Calculated properties

ωB97M-V//r2SCAN+rVV10 with a CCSD(T) cluster correction run on hydroxylated α-cristobalite SiO2(101) with 4.9 single silanols per nm², reaction O-H* + SiMe3Cl + MeNH2 → O-SiMe3* + MeNH2·HCl (first ligand exchange), in-plane supercell area 1.63 nm² (remark: r2SCAN+rVV10 missed its lab check on barriers) finished: activation energy from the adsorbed state = 0.81 eV, saddle-point energy relative to the separated reactants = -0.54 eV, barrier for the back reaction of the adsorbed products = 1.61 eV, overall reaction barrier, maximum energy rise from any state to a subsequent state, including product desorption = 1.44 eV
HSE06-D3(BJ)//r2SCAN+rVV10 run on Si(111) with a full layer of F, one on each top Si atom, etch step (*Si)3Si• + CF4(g) → (*Si)3SiF + CF3(g) (the dangling bond taking F from CF4), 1.15 nm² slab cell (remark: this method missed its lab check on barriers; semilocal DFT tends to lower or remove radicals' barriers) finished: activation energy from the adsorbed state = 1.41 eV, transition-state energy vs. reactants at infinite separation = 1.29 eV, ETS − E_products(ads) = 1.44 eV, overall activation energy with desorption included, taken as the largest climb from any state to a later one = 1.41 eV
RPBE//r2SCAN+rVV10 run on H/Si0.5Ge0.5(100)-(2×1) with 1 H on every dimer atom, reaction Si-H* + ZrCl4 → Si-ZrCl3* + HCl (ligand exchange on a hydrogen-ended surface), in-plane supercell area 1.22 nm² (remark: not checked against measurements; one random arrangement of the alloy) finished: activation energy from the adsorbed state = 1.65 eV, saddle-point energy relative to the separated reactants = 2.13 eV, barrier for the back reaction of the adsorbed products = 0.21 eV, overall reaction barrier, maximum energy rise from any state to a subsequent state, including product desorption = 2.13 eV